DFT results

compound & space group & case & theory & remark & result \\
\hline
AlVO$_4$ (aluminium orthovanadate) & P$\bar{1}$ & O$_\text{i}$ & HSE06 hybrid DFT & - & charge-state transition level (2−/0) referenced to the VBM 2.80 eV; charge-state transition level (2−/0) under the CBM 1.91 eV \\
As4 In2 Mg1 Sn1 & I$\bar{4}$2m & small hole polaron & r2SCAN+rVV10 & no self-trapped carrier was found & trapping energy 0.00 eV \\
SmOF & R-3m & N on O's site & r2SCAN with HSE06 band edges & further charges may be stable & N$_{unpaired}$ (q = +3) 2; N$_{unpaired}$ (q = +2) 1; N$_{unpaired}$ (q = 0) 1; N$_{unpaired}$ (q = -1) 0.00 \\
InGaZnO4 & P2/m & Ag migration by the interstitial mechanism, ordered crystalline, charge +2, unpaired electrons: 1 & HSE06 hybrid DFT & In r2SCAN a form with the displaced host atom further from the guest, or the host further rearranged, lies up to 0.2 eV below the lowest compact form & E$_m$ along [0 1 0] 0.76 eV \\
K6Pb2O5 & P-1 & (203) surface, ending in PbO over K12Pb2O8 & r2SCAN meta-GGA & - & energy of occupied surface states above the valence band maximum 0.69 eV; energy of the lowest unoccupied surface state below the CBM 1.53 eV; half the trace of the surface stress tensor (tensile positive) 0.4 N/m \\
O8 Rh1 Sr4 Ta1 & Cmmm & La$_\text{Sr}$, site 4i at 0 0.35 0 & r2SCAN with HSE06 band edges & - & N$_{unpaired}$ (q = +1) 0.00; N$_{unpaired}$ (q = 0) 1; N$_{unpaired}$ (q = -1) 0.00 \\
Ag2 Ga1 S4 Y1 & P1 & V$_\text{Y}$, site 1a at 0.86 0.08 0.44 & r2SCAN with HSE06 band edges & further charges may be stable & N$_{unpaired}$ (q = +1) 0.00; N$_{unpaired}$ (q = 0) 1; N$_{unpaired}$ (q = -3) 0.00 \\
Al2 B2 Fe3(100) surface & P2/m & outermost layer Al, subsurface Fe and FeAlB & r2SCAN meta-GGA & - & vacuum work function 4.35 eV \\